First-principles data

r2SCAN with hybrid band edges predicts that the interface between a-La₀.₇Si₀.₃ON₀.₄₃ and GaN (remark: a learned potential made the glass) has a valence-edge offset (barrier for holes) of -0.771 eV.
r2SCAN+rVV10 predicts that the orthorhombic RuB₂(110)/tetragonal K₂HgO₂(001) interface has a shortest nearest-neighbour distance across the interface of 3.18 Å and an interface dipole of 2.22 eV.
r2SCAN gives an Ir₂P/GaN(101̄0) Schottky contact an areal energy density of the interface of 1.29 J/m^2.
r2SCAN predicts that a CuSe₂/GaN(0001) Schottky contact has an areal energy density of the interface of 0.85 J/m^2.
r2SCAN predicts that the amorphous SiO₂/largely crystalline HfO₂ stack with an Ba–Rb oxide layer, 75% Ba and 25% Rb (remark: a learned potential made the glass) has a ΔV_th of -1.419 V, an increase in stack thickness of 3.075 Å and a formation energy E_f per cation (crystalline oxide reference) of -1.542 eV.
r2SCAN+rVV10 predicts that the tetragonal TiAl(110)/orthorhombic BaZnOS(010) interface has a shortest nearest-neighbour distance across the interface of 2.44 Å and an interface dipole of 0.72 eV.
r2SCAN+rVV10 predicts that a Mg(0001) coating on rutile-type MgF₂(101) (remark: this method failed a lab check: a work of adhesion's change between two substrates) has a work of interfacial separation per unit area of 0.54 J/m^2, a W_adh (upper limit 2 × metal surface energy) of 0.54 J/m^2 and a wetting angle of 101 degrees.
r2SCAN+rVV10 with HSE06 band edges gives a vertical W₀.₅Mo₀.₅S₂/ZrSeS heterostructure of monolayers a ΔE_c (W0.5Mo0.5S2 relative to ZrSeS) of 0.828 eV.